DFT results

G₀W₀@r²SCAN (with r²SCAN's spin-orbit coupling added) gives cubic GaP a theoretical smallest direct gap from G0W0 with spin-orbit coupling of 2.87 eV and a theoretical difference between the direct and fundamental band gaps (G0W0+SOC) of 0.48 eV.